{"formula": "Ti-V-Ru-Sn compound TiVRuSn", "sg": "F-43m", "xc": "HSE12s", "largest spin moment on one atom [μB]": 2.729}
{"formula": "strontium bismuth oxide (SrBi2O6)", "sg": "P-31m", "case": "point defect Mg(Bi), 1 of 6 replaced", "xc": "PBEsol", "net spin moment of the cell [μB]": 3, "largest spin moment on one atom [μB]": 0.442}
{"formula": "niobium tungsten telluride (NbWTe4)", "sg": "P-3m1", "case": "point defect V(Nb)^0, 48-site supercell, all Δμ = 0 relative to the elemental phases", "xc": "HSE06", "remark": "doubtful: it includes the strain energy of another functional's geometry", "defect formation energy [eV]": 2.79}
{"formula": "Sc2Ge2Se5", "sg": "Cm", "xc": "HSE06", "shortest distance between two atoms [Å]": 2.592}
{"formula": "titanium monotelluride", "sg": "P4/nmm", "case": "point defect V(Ti)^0, 32 atoms per supercell", "xc": "HSEsol", "density of states within about 0.4 eV of the Fermi level [states/eV per atom]": 0.369}
{"formula": "wurtzstannite copper zinc silicon selenide", "case": "point defect As(Si), 1 of 4 replaced", "xc": "r²SCAN", "net spin moment of the cell [μB]": 0.945, "largest spin moment on one atom [μB]": 0.103}
{"formula": "NiSbO4", "sg": "I4_1md", "xc": "rMS-RPBEl", "net moment [μB/atom]": 0.17}
{"formula": "Ni-Zn-Al compound Ni5ZnAl2", "sg": "Cmmm", "case": "point defect V(Zn)^0, 32 atoms per supercell", "xc": "r²SCAN", "density of states within about 0.4 eV of the Fermi level [states/eV per atom]": 0.596}
{"formula": "KYSiSe2S2", "sg": "P2_1", "xc": "MACE-MPA-0 (machine-learned potential)", "energy of formation [eV/atom]": -1.34}
{"formula": "lead tin sulfide (Pb3SnS4)", "sg": "Amm2", "case": "point defect S(Pb)^0 (site 1 of 2), 24 atoms per supercell", "xc": "PBE0", "remark": "doubtful", "theoretical widest gap near the Fermi level [eV]": 1.196, "theoretical gap between filled and empty levels [eV]": 1.196}
{"formula": "LaRu", "sg": "P63/mmc", "xc": "r2SCAN+rVV10", "remark": "doubtful", "density of states within about 0.4 eV of the Fermi level [states/eV per atom]": 0.518}
{"formula": "B4As3P", "sg": "P-43m", "xc": "PBEsol", "remark": "doubtful", "mean electronic relative permittivity": 9.797, "long-wavelength refractive index (mean over directions)": 3.130}
{"formula": "Mo2Mn3Fe", "sg": "R-3m", "xc": "PBEsol", "remark": "doubtful: the average over energy may be far from the value at the Fermi level itself, and can even change the other way", "density of states within about 0.4 eV of the Fermi level [states/eV per atom]": 1.227}
{"formula": "cesium rubidium iron fluoride (Cs2RbFeF6)", "sg": "Fm-3m", "case": "(110) facet, film 6.5 angstroms in thickness", "xc": "HISS", "electron affinity [eV]": 1.52}
{"formula": "Ta-Ag-Al compound Ta2AgAl3", "sg": "P6_3/mmc", "case": "(10-10) facet, film 9.0 angstroms in thickness", "xc": "SOGGA", "work function [eV]": 4.29}
{"formula": "yttrium zirconium antimonide (Y5ZrSb6)", "sg": "C2/m", "case": "point defect V(Y)^0 (site 1 of 3), 36-site supercell, all Δμ = 0 relative to the elemental phases", "xc": "HSE06", "remark": "doubtful: it includes the strain energy of another functional's geometry", "defect formation energy [eV]": 3.97}
{"formula": "titanium germanide (Ti3Ge)", "sg": "Cmcm", "xc": "MACE-MPA-0 (machine-learned potential)", "lowest optical phonon at the zone centre (negative if imaginary) [cm⁻¹]": 108.2}
{"formula": "Rb2PdF2Cl2", "sg": "Pmm2", "case": "point defect Cl(i)^0, 28 atoms per supercell", "xc": "r2SCAN+D3(BJ)", "net spin moment of the cell [μB]": 1, "largest spin moment on one atom [μB]": 0.367}
{"formula": "Ta-Nb-Mo-W compound TaNb2MoW2", "sg": "C2/m", "xc": "WC", "theoretical band gap [eV]": 0.00}
{"formula": "Hf2Ni2AlSb", "sg": "Fdd2", "case": "Nb substituting for Hf, 1 in 8", "xc": "vdW-DF3-opt2", "substitution energy [eV]": 1.16}
{"formula": "Fe-Ru-Co-Cu compound FeRuCo8Cu6", "sg": "Fmmm", "xc": "PBEsol", "energy of formation [eV/atom]": 0.18}
{"formula": "Li2MoOF5", "sg": "Cm", "xc": "LMBJ", "theoretical gap between filled and empty levels [eV]": 3.184}
{"formula": "Mn-Ni compound MnNi5", "sg": "P-62m", "case": "(10-10) facet, film 7.4 angstroms in thickness", "xc": "PBEsol", "surface energy [J/m2]": 2.79}
{"formula": "PdCu5Zn6", "sg": "Cmmm", "case": "(010) surface, 11.4 Å film", "xc": "HSE06", "work function [eV]": 4.36}